First-principles data

| compound | system | theory | remark | excess energy of the equally strained parent bulk over the zero-strain bulk monoclinic polymorph (P21/c) [meV per cation] |
|---|---|---|---|---|
| a free-standing (110) film of 8 cation layers cut from polar orthorhombic (Pca21) ZrO2 | polar axis c, at -3% biaxial strain, bare | LDA on r2SCAN+rVV10 geometries | not checked against measurements | 69.4 |